According to r2SCAN+D3(BJ), CuC4P3 in Ima2 (on the lattice of AgC4P3) has a mean distance to the nearest neighbour of 1.579 Å and a mean distance from the Cu site to its 5 nearest neighbours of 2.467 Å. According to PET-OMat-S (machine-learned potential), AgAu2Fe4 in Cmmm (remark: without LO-TO splitting) has a highest zone-center phonon frequency of 233 cm⁻¹. According to LDA (VWN), VIr2Zn in P4/mmm has a density of states within about 0.2 eV of the Fermi level of 0.743 states/eV per atom and a mean Fermi velocity of 5.067 10⁵ m/s. According to AFQMC, Mg3BeN2O in P4/mmm has a cohesive energy of 4.434 eV/atom. According to SevenNet-0 (machine-learned potential), NiVO4 in P2/c (-0.75% uniaxial strain along [010]) has a volume of 10.3 Å³ per atom. At the revTPSS level, TaGe in Immm shows a density of states within about 0.2 eV of the Fermi level of 0.224 states/eV per atom and a mean Fermi velocity of 4.111 10⁵ m/s. According to LDA, ZrTa2Fe3 in P4/mmm (non-spin-polarized) has a density of states within about 0.4 eV of the Fermi level of 1.110 states/eV per atom. At the r2SCAN level, CaGa2Bi2 in P6_3/mmc shows a calculated band gap of 0.00 eV.